Calculated properties

CaVO2 in R-3m, transition: Néel / r2SCAN+U fit to orders / Curie-Weiss temperature by the fit to orders -791 K